DFT results

compound	system	method	remark	result
low-density a-InGaZnO4 (ρ = 5.53 g/cm³)	Zn atom (neighbours O at 1.80, 1.82 and 2.12 Å; nearest metal Zn at 2.80 Å; 2.61 Å from the defect) at an O vacancy (charge +1; the missing O was bonded to 2 Ga and 2 Zn; nearest metals Zn at 1.8 Å, Ga at 2.1 Å, Ga at 2.4 Å, Zn at 2.6 Å and Ga at 3.1 Å)	r²SCAN	not checked against measurements; a learned potential made the glass; the isotropic part lacks core polarization; this form is never the stable one in HSE06	isotropic ⁶⁷Zn hyperfine coupling -7.2 MHz; principal ⁶⁷Zn hyperfine value (smallest in size) -6.6 MHz; principal ⁶⁷Zn hyperfine value (middle in size) -6.7 MHz; principal ⁶⁷Zn hyperfine value (largest in size) -8.2 MHz
substrate-free HfO2 film 2 cation layers thick, cut parallel to the (-111) plane of the monoclinic P21/c crystal	in-plane lattice constants optimized, areas taken before relaxation, unpassivated	r2SCAN+rVV10	the same calculation in HSE06 missed its lab check; the k-mesh can miss a band edge	ionisation energy (from the bulk band edge, mean of both faces) 7.24 eV
single-silanol-terminated (101) surface of α-cristobalite SiO2 with a hydroxyl density of 4.9 nm⁻²	etch step (*O)2(*S)SiF + H2O(g) → (*O)2SiF(OH) + *SH (H2O breaking the Si-S back bond; S in place of one of the site's O neighbours), simulation cell of 1.63 nm²	r2SCAN+rVV10	-	change in the cell's outward dipole (with the products adsorbed, from the surface before the step) 0.23 e Å
HCOO on Ru(0001) with preadsorbed ethylbenzene (1.3 molecules/nm²)	1.59 nm² cell, PhEt: ethylbenzene	optB88-vdW//rev-vdW-DF2	the same calculation in rev-vdW-DF2 missed its lab check on clean surfaces; the clean surface's cell may differ in width	change in adsorption energy from the clean surface (positive if weaker) -0.12 eV
bare a-Al2O3	reaction Hf(NEtMe)4 → Hf(NEtMe)3* + NEtMe* (Hf(NEtMe)4 = tetrakis(ethylmethylamido)hafnium), lateral cell area 1.11 nm², under 10 Pa of gas	transition-state theory on r2SCAN+rVV10	this method missed its lab check on sticking probabilities; an unconfirmed saddle; crowded by its periodic images; one patch of a glass that a learned potential made; with estimated vibrations	log10 of the reverse rate constant in s⁻¹ (250 °C) 12.2
Σ17 (410)[001] symmetric tilt grain boundary in bcc Mo	-	r2SCAN + Landauer transport	this method missed its lab check	specific resistance 0.816 fΩ m²; mean electron reflection probability 50.1 %; Landauer conductance per area 0.6146 ×10¹⁵ S/m²
H-terminated Si(111) with one H per top-layer Si atom	etch step (*Si)3SiH + H2O2(g) → (*Si)3Si(OH) + H2O(g) (H2O2 replacing H), surface area of 1.15 nm² per cell	HSE06-D3(BJ)//r2SCAN+rVV10	not checked against measurements	reaction energy (from the separated reactants to the separated products) -4.21 eV
Ag at the Cu(111)‖3C-SiC(111) coincidence interface, SiC being Si-terminated	solute coverage 1 atom per 0.72 nm², 13:9 coincidence cell, 13.9° rotation, SiC strained -1.4% and -1.4%	r²SCAN	not checked against measurements; an idealized interface, with no sites tried inside the SiC; the conductor would break within itself first; includes a transfer of charge that parted faces wouldn't have	free-surface segregation energy from a substitutional site in bulk Cu (negative if bound) (solute on the SiC fracture surface) -0.46 eV